Calculated properties

r2SCAN run on underdense amorphous InGaZnO₄ of density 5.53 g/cm³, In atom (neighbours O at 2.10, 2.10, 2.19, 2.21, 2.22 and 2.35 Å; nearest metal In at 3.23 Å; 4.65 Å from the defect) at an O vacancy holding one H (charge 0; as H on metal; the missing O was bonded to 2 In and 1 Zn; nearest metals In at 1.9 Å, In at 2.3 Å, Zn at 2.4 Å, In at 3.2 Å and Zn at 3.3 Å) (remark: not checked against measurements; a learned potential made the glass; this method's Ga and In couplings were 30 to 70% too small in two measured radicals; the isotropic part lacks core polarization; this form is never the stable one in HSE06) finished: ¹¹⁵In Fermi contact hyperfine coupling = 76.4 MHz, ¹¹⁵In A-tensor principal value (smallest by absolute value) = 75.3 MHz, ¹¹⁵In hyperfine coupling tensor principal component (intermediate in magnitude) = 75.9 MHz, largest-magnitude principal value of the ¹¹⁵In hyperfine tensor = 78.0 MHz